Simulation summary

r2SCAN predicts that Cs2PdPu3O12 (space group C2/m, #12) has a magnetisation of 0.15 T.
r2SCAN predicts that Mg4RhGa (space group C2/c, #15) has a permittivity at 633 nm (ε1) of -16 and a permittivity at 633 nm (ε2) of 18.
r2SCAN predicts that Ca2Pd6Zn9 (space group P6/mmm) has an absorption of a small sphere in water (400 to 700 nm) of 26 μm²/μm³ and an absorption of a small sphere in water (700 to 1350 nm) of 4.3 μm²/μm³.
r2SCAN+rVV10 predicts that La3GeSe2 (space group Immm, #71) has a formation energy of -1.9 eV per atom.